Computed values

F1 S1 Sc1 in P4/nmm; PET-OMAD-S+D3(BJ) (machine-learned potential); elastic tensor component C44: 68.99 GPa; polycrystalline Poisson's ratio ν (Hill average): 0.258; speed of sound (longitudinal, polycrystalline): 7.567 km s⁻¹; polycrystalline transverse sound velocity: 4.324 km s⁻¹; Debye temperature from elastic wave velocities: 608.2 K
intermetallic TiAg8 in I4/mmm; EAM (force field); elastic tensor component C44: 47.32 GPa; polycrystalline Poisson's ratio ν (Hill average): 0.356; speed of sound (longitudinal, polycrystalline): 3.714 km s⁻¹; polycrystalline transverse sound velocity: 1.756 km s⁻¹; Debye temperature from elastic wave velocities: 227.8 K
Ge1 Sn1 Te2 in P4/mmm; GAM; elastic tensor component C44: 18.99 GPa; polycrystalline Poisson's ratio ν (Hill average): 0.185; speed of sound (longitudinal, polycrystalline): 3.419 km s⁻¹; polycrystalline transverse sound velocity: 2.125 km s⁻¹; Debye temperature from elastic wave velocities: 216.8 K
yttrium molybdenum oxide (Y6MoO12) in R-3; PET-OMat-S (machine-learned potential); elastic tensor component C44: 72.14 GPa; polycrystalline Poisson's ratio ν (Hill average): 0.296; speed of sound (longitudinal, polycrystalline): 6.573 km s⁻¹; polycrystalline transverse sound velocity: 3.541 km s⁻¹; Debye temperature from elastic wave velocities: 491.6 K
Co7Ga in I4/mmm; MACE-MPA-0 (machine-learned potential); elastic tensor component C44: 118.5 GPa; polycrystalline Poisson's ratio ν (Hill average): 0.304; speed of sound (longitudinal, polycrystalline): 5.722 km s⁻¹; polycrystalline transverse sound velocity: 3.038 km s⁻¹; Debye temperature from elastic wave velocities: 450.9 K
intermetallic TiRuRhTl in F-43m, in the TiRuRhAl lattice; GGA-PBEsol; elastic tensor component C44: 149.4 GPa; polycrystalline Poisson's ratio ν (Hill average): 0.361; speed of sound (longitudinal, polycrystalline): 6.134 km s⁻¹; polycrystalline transverse sound velocity: 2.861 km s⁻¹; Debye temperature from elastic wave velocities: 401.4 K
Ga3 S1 Se2 in P3m1, under an applied pressure of 3 GPa; PET-OMat-S+D3(BJ) (machine-learned potential); elastic tensor component C44: 20.79 GPa; polycrystalline Poisson's ratio ν (Hill average): 0.263
intermetallic FeCo4Ni2 in R3m; SevenNet-0 (machine-learned potential); elastic tensor component C44: 41.94 GPa; polycrystalline Poisson's ratio ν (Hill average): 0.366; speed of sound (longitudinal, polycrystalline): 5.766 km s⁻¹; polycrystalline transverse sound velocity: 2.654 km s⁻¹; Debye temperature from elastic wave velocities: 407.9 K
intermetallic ScPt2Cd in P4/mmm; GGA-PBEsol (remark: doubtful: differences from other cells or methods may come from unequal k-meshes, smearings or other settings); elastic tensor component C44: 64.72 GPa
C5 Mo1 Si3 Ta1 in R3m; SevenNet-l3i5 (machine-learned potential); elastic tensor component C44: 38.97 GPa; polycrystalline Poisson's ratio ν (Hill average): 0.342; speed of sound (longitudinal, polycrystalline): 7.019 km s⁻¹; polycrystalline transverse sound velocity: 3.441 km s⁻¹; Debye temperature from elastic wave velocities: 507.4 K
RuCo2NiSi2 in P3m1; r²SCAN (remark: doubtful); elastic tensor component C44: 60.74 GPa; orbital moment m_orb of the most strongly magnetic element: 0.023 μB; polycrystalline Poisson's ratio ν (Hill average): 0.379; speed of sound (longitudinal, polycrystalline): 6.185 km s⁻¹; polycrystalline transverse sound velocity: 2.729 km s⁻¹; Debye temperature from elastic wave velocities: 410.4 K
BiTaO4 (bismuth tantalate) in I4_1/amd; PET-MAD-S 1.6 (machine-learned potential); elastic tensor component C44: 30.79 GPa; polycrystalline Poisson's ratio ν (Hill average): 0.356; speed of sound (longitudinal, polycrystalline): 4.548 km s⁻¹; polycrystalline transverse sound velocity: 2.148 km s⁻¹; Debye temperature from elastic wave velocities: 287.7 K
molybdenum zinc carbide (Mo2ZnC) in R-3m; SevenNet-0 (machine-learned potential); elastic tensor component C44: 47.06 GPa; polycrystalline Poisson's ratio ν (Hill average): 0.348; speed of sound (longitudinal, polycrystalline): 5.575 km s⁻¹; polycrystalline transverse sound velocity: 2.690 km s⁻¹; Debye temperature from elastic wave velocities: 378.2 K
intermetallic SrCu3Al2 in P6/mmm; SevenNet-0 (machine-learned potential); elastic tensor component C44: 36.27 GPa; polycrystalline Poisson's ratio ν (Hill average): 0.326; speed of sound (longitudinal, polycrystalline): 4.779 km s⁻¹; polycrystalline transverse sound velocity: 2.429 km s⁻¹; Debye temperature from elastic wave velocities: 312.5 K
intermetallic Hf8Zn in I4/mmm; PET-OMat-S (machine-learned potential); elastic tensor component C44: 62.38 GPa; polycrystalline Poisson's ratio ν (Hill average): 0.310; speed of sound (longitudinal, polycrystalline): 3.408 km s⁻¹; polycrystalline transverse sound velocity: 1.788 km s⁻¹; Debye temperature from elastic wave velocities: 213.9 K
intermetallic Co2Cu5Al in R-3m; EAM (force field); elastic tensor component C44: 25.64 GPa; polycrystalline Poisson's ratio ν (Hill average): 0.338; speed of sound (longitudinal, polycrystalline): 4.331 km s⁻¹; polycrystalline transverse sound velocity: 2.142 km s⁻¹; Debye temperature from elastic wave velocities: 311.2 K